A neutral Au vacancy (VAu) (next to 8 Au, 1 Fe and 4 Ni) in FeNiAu2 [P4mm] (calculated in a cell of 32 atoms) was studied in HISS (remark: doubtful: the run may have ended in a false, metastable or unconverged electronic or spin state), where its mean density of states in a window of roughly ±0.4 eV centred on E_F equals 0.270 states/eV per atom, its DOS spin polarization near E_F equals -22.27 %, its M_tot per cell equals 34.05 μB and its largest single-site spin moment (m_max) equals 3.524 μB.
Within r2SCAN, In substituting for Sr (InSr) (9-fold site) in Sr2BN2F [Pnma] (on 1 of 16 sublattice sites) is found to have a M_tot per cell of 1 μB and a largest single-site spin moment (m_max) of 0.154 μB.
C substituting for N (CN) in Al2NP [Pmc21] (on 1 of 16 sublattice sites) was studied in r2SCAN, where its calculated largest E_g near the Fermi energy equals 0.880 eV and its calculated energy gap between occupied and unoccupied states equals 0.000 eV.
Within r2SCAN, CaIrNiP2(100) [I-4m2] (7.9 Å thin film) is found to have an electron work function of 3.93 eV.
Ti substituting for Hf (TiHf) in MgHfFe4 [F-43m] (on 1 of 4 sublattice sites) was studied in PBEsol (remark: doubtful), where its mean density of states in a window of roughly ±0.4 eV centred on E_F equals 0.842 states/eV per atom, its DOS spin polarization near E_F equals 2.92 %, its M_tot per cell equals 22.33 μB and its largest single-site spin moment (m_max) equals 1.578 μB.
Hg substituting for In in α′-Ag3In [Pm-3m] (1 in 8) was studied in HSE06, where its substitution energy equals 0.14 eV.
marcasite-type nickel diselenide(001) (7.3 Å thin film) was studied in LDA (remark: doubtful: it includes the strain energy of another functional's geometry), where its surface energy equals 0.72 J m⁻².
CaZnGe(11-20) [P63/mmc] (6.4 Å thin film) was studied in HSE06, where its electron work function equals 4.08 eV.
ZnHfN2 [P3m1] was studied in r2SCAN+rVV10, where its volume per atom equals 12.0 Å^3/atom.
A neutral Pb-on-I antisite (site 1 of 3) in Pb4AsI5 [P-1] (30-atom cell, from the pure elements) was studied in MACE-MPA-0 (machine-learned potential), where its formation energy E_f equals 2.34 eV.
Within r2SCAN+D3(BJ), Sb substituting for Se (site 7 of 8) in HfZrSn2Se8 [P3m1] (1 in 32) is found to have a substitution energy of 2.84 eV.
Mn substituting for Cu (MnCu) (next to 10 Cu and 2 Ni) in NiCu8 [I4/mmm] (on 1 of 24 sublattice sites) was studied in SOGGA, where its mean density of states in a window of roughly ±0.4 eV centred on E_F equals 0.378 states/eV per atom, its DOS spin polarization near E_F equals -3.37 %, its M_tot per cell equals 3.93 μB and its largest single-site spin moment (m_max) equals 3.420 μB.